Calculated properties

## RbTaW6S14 in #174
HSE results
computed bandgap: 2.26 eV

## SbAs3O6 in #4
HSE results
computed bandgap: 4.77 eV

## Ca16YCu31O64 in P1
r2SCAN+U results
computed bandgap: 0.63 eV

## Sr11As6O2 in #115
G0W0 with spin-orbit coupling results
computed bandgap: 1.96 eV